Compound, Symmetry, Method, Remark, ΔEf [eV per atom]
monoclinic ordered Ta0.5Nb0.5SSe, Cm, GGA-PBEsol, doubtful: it includes the strain energy of another functional's geometry, -1.00